First-principles data

## gas-phase dissociation CMe⁻ → C⁻ + CH3
ωB97M-V//ωB97X-D3(BJ) results
remark: not checked against measurements
energy change on dissociation at 0 K: 2.92 eV

## gas-phase dissociation ZnCl(NiPr2)⁺ → ZnCl + NiPr2⁺ (rearranged)
ωB97M-V//ωB97X-D3(BJ) results
remark: not checked against measurements
energy change on dissociation at 0 K: 0.59 eV